Calculated properties

the reaction Ru(acac)3* → Ru(acac)2* + acac* on Ru(10-15) precovered with 4.1 CH3 per nm², 1.69 nm² cell, acac: acetylacetonate
functional: RPBE//rev-vdW-DF2
TS energy shift, covered minus clean surface, gas-referenced: 3.22 eV

cleavage of adsorbed HCOOH to adsorbed CHOH plus adsorbed O on Mo(110) precovered to 1.1 PhMe per nm², in-plane cell area 1.75 nm²
functional: r2SCAN+rVV10//rev-vdW-DF2
remark: the same calculation in rev-vdW-DF2 missed its lab check on clean surfaces' barriers; the clean surface's cell may differ in width
TS energy shift, covered minus clean surface, gas-referenced: 0.11 eV

splitting of surface-bound CH3CH2OH into surface-bound CH2CH2OH and H on the iridium (111) surface already carrying 1.9 ethylcyclopentadienyl ligands per square nanometer, in-plane cell area 1.61 nm²
functional: r2SCAN+rVV10//rev-vdW-DF2
remark: the same calculation in rev-vdW-DF2 missed its lab check on clean surfaces' barriers; it binds differently on the clean surface; the clean surface's cell may differ in width
TS energy shift, covered minus clean surface, gas-referenced: 0.42 eV

the reaction Rh(hfac)(CO)2* → Rh(hfac)(CO)* + CO* on Rh(211) precovered with 10.1 H per nm², 1.78 nm² cell, hfac: hexafluoroacetylacetonate
functional: RPBE//rev-vdW-DF2
remark: it binds differently on the clean surface
TS energy shift, covered minus clean surface, gas-referenced: 1.17 eV